Formula & Symmetry & Theory & Result \\
\hline
Pb3GeSn2 & P3m1, No. 156 & GGA-PBEsol & E_f 0.2 eV atom⁻¹ \\
SnGeN2 & P63/mmc & PET-OMat-S (machine-learned potential) & G_Hill 105.0 GPa; Hill-averaged Young's modulus 246.9 GPa; elastic stiffness c11 223.8 GPa; elastic stiffness c12 64.26 GPa; elastic stiffness c13 41.68 GPa; elastic stiffness c33 433.7 GPa \\